Crystal, Symmetry, Case, Functional, Remark, Result
single adatom of Cu on Ta(110) with one quarter of its top-layer sites taken by W, -, -, transition-state theory on RPBE with r²SCAN+rVV10's prefactor, not checked against measurements; the added element's arrangement is assumed, single-path hopping rate in the most favorable direction at 25 °C 73000 s⁻¹; single-path hopping rate in the most favorable direction at 100 °C 2.2e+06 s⁻¹; single-path hopping rate in the most favorable direction at 250 °C 1e+08 s⁻¹; single-path hopping rate in the most favorable direction at 400 °C 8.9e+08 s⁻¹
amorphous InGaZnO4 of low density (4.75 g/cm³), -, "O atom (bonded to 1 In, 1 Ga and 1 Zn at 1.85 to 2.05 Å), defect-free, quenched sample 6", HSE06 on r²SCAN geometries, such values missed their lab check; a learned potential made the glass, electric quadrupole coupling constant C_Q of the O-17 nucleus 5.29 MHz
HCOOH* dissociation to CHOH* + O* on Cl/Mo(110) with 8.9 Cl atoms/nm², -, 1.12 nm² cell, harmonic transition-state theory on rev-vdW-DF2, "this method missed its lab check on clean surfaces' barriers; the layer rearranges into a higher form than its reference, and a lower one may exist; any barrier to entering the layer is left out", "log10(reaction probability per collision from the gas) at 300 °C, site blocking by the layer ignored -7.5"
beta-silicon nitride, -, "C_Si–Hf_Si pair, charge -2, C1 symmetry, local vibrational mode: the highest of 2, mainly a stretch of N-C", HSE06 at r²SCAN's lattice, -, harmonic wavenumber ν̃ 1521 1/cm
interstitial F in amorphous In-Ga-Zn oxide (In:Ga:Zn = 1:1:4), -, "at a site where it rests at charge -1 as a fluoride ion, with F bonded to Zn at 2.05 Å, In at 2.14 Å, Zn at 2.18 Å, Fermi level at the conduction band minimum, against ½F2", DFT-HSE06, a learned potential made the glass; not checked against measurements; one site in one model; includes a lasting rearrangement of the glass, formation energy in charge state -1 -3.15 eV
bare Cu(111) versus amorphous SiO2 with 4.1 OH per nm², -, "initial uptake of tetrakis(ethylmethylamido)hafnium after the inhibitor 3-hexyne (100 Pa; a layer with a one-molecule gap in each cell wherever it stays), precursor at 10 Pa", transition-state theory on optB88-vdW//r²SCAN+rVV10 (no better than guessing on published processes), "r2SCAN+rVV10 missed its lab check on sticking probabilities; first steps on ideal surfaces, not a film's selectivity; one patch of a glass that a learned potential made; the slab has a lower form; this approach missed its lab check on selectivity; uptake on Cu(111) is rough; uptake on SiO2 may be too high", decadic logarithm of the uptake rate ratio r(Cu(111))/r(SiO2) at 150 °C 0.0; decadic logarithm of the uptake rate ratio r(Cu(111))/r(SiO2) at 250 °C 0.0; decadic logarithm of the uptake rate ratio r(Cu(111))/r(SiO2) at 350 °C -0.3
aluminum (Al), #225, "isolated [111] nanowire with a diameter of 2.1 nm, made, 151 atoms per repeat", DFT-r2SCAN, this method missed its lab check on elements' work functions, work function 4.15 eV
reaction Ru(C2H5)Cp(CO)2* → Ru(C2H4)Cp(CO)2* + H* on Ru(0001) precovered with 3.1 C2H5 per nm², -, 1.59 nm² cell, RPBE//rev-vdW-DF2, "the barrier may be too high, as the path starts above the reactants' lowest state; the reactant is unbound in this method, so this means little", energy barrier for the surface reaction from the adsorbed initial state 1.40 eV
amorphous In-Ga-Zn-O (In:Ga:Zn = 2:1:1), -, "O atom (bonded to 4 In at 2.13 to 2.38 Å), defect-free, quenched sample 7", HSE06 on r²SCAN geometries, "such values missed their lab check; a learned potential made the glass; the sign means little, as η is near 1", electric quadrupole coupling constant C_Q of the O-17 nucleus 1.01 MHz
F⁻-assisted hydrolysis of the Si–O bond in Si(OH)F2-OSiH3 (SiO2 cluster model) in aqueous solution, -, "3 further explicit waters, etchant at 1 mol/L, associative path", DLPNO-CCSD(T)/CBS//B3LYP-D4 plus ωB97M-V/SMD solvation, this method missed its lab check, "G(reactant complex) − G(separated reactants) at 25 °C 14.3 kJ mol⁻¹; activation free energy ΔG‡ from the isolated reactants to TS1 at 25 °C (H transfer with formation of the Si-O bond) 49.9 kJ mol⁻¹; ΔG(INT) vs. separated reactants (adduct, 25 °C) 14.6 kJ mol⁻¹; free-energy change from the separated reactants to the second transition state (Si–O bond scission accompanied by hydrogen transfer) at 25 °C 41.6 kJ mol⁻¹; G(product complex) − G(separated reactants) at 25 °C 13.9 kJ mol⁻¹"
the reactant complex of the gas-phase oxidative addition Ru(chd)(CO)2 + SiH2Cl2 → RuH(SiHCl2)(chd)(CO)2, -, "singlet; chd: 1,3-cyclohexadiene", PBE0-D3(BJ)//ωB97X-D3(BJ), not checked against measurements, enthalpy at 298 K with respect to the infinitely separated reactants -54.0 kJ mol⁻¹
gas-phase DEA reaction VOCl3 + e⁻ → VOCl2⁻ + Cl, -, -, r²SCAN-D4//ωB97X-D3(BJ), not checked against measurements, thermochemical threshold at 0 K 1.11 eV
bare TiN(100) surface versus an amorphous SiO2 surface with 4.1 OH per nm², -, "initial uptake of Mo(C6H6)2 after the inhibitor (dimethylamino)trimethylsilane (100 Pa; a layer with a one-molecule gap in each cell wherever it stays), precursor at 10 Pa", transition-state theory on r²SCAN+rVV10 (no better than guessing on published processes), "this method missed its lab check on sticking probabilities; first steps on ideal surfaces, not a film's selectivity; one patch of a glass that a learned potential made; the slab has a lower form; this approach missed its lab check on selectivity; uptake on SiO2 is rough", "log₁₀ of the uptake selectivity ratio, TiN(100) over SiO2, at 150 °C 14.7; log₁₀ of the uptake selectivity ratio, TiN(100) over SiO2, at 250 °C 12.8"
gaseous VCl3(SH)⁺, -, "singlet, cation of: trichloro(sulfanyl)vanadium", ωB97X-D3(BJ), -, zero-point energy correction 0.396 eV; lowest harmonic wavenumber ν̃_min 131 1/cm; highest harmonic frequency 2668 1/cm
a-Al2O3 slab with 7.2 surface OH per nm², -, "reaction OH* + OctSH → C8H17S* + H2O (OctSH = 1-octanethiol), 2.22 nm² cell", r²SCAN+rVV10, this method missed its lab check on barriers; a lower path may exist; one patch of a glass that a learned potential made; the slab has a lower form, "ETS − EIS, with the adsorbed state as initial state (IS) 1.11 eV; ETS − E(separated reactants) -0.21 eV"
an isolated pair of neutral B and Cr atoms, -, "lowest electronic state found, spin-unrestricted", scalar-relativistic ωB97M-V, unlike r2SCAN's, excess of α over β electrons at an interatomic distance of 1.2 Å 1; excess of α over β electrons at an interatomic distance of 1.3 Å 1; excess of α over β electrons at an interatomic distance of 1.6 Å 3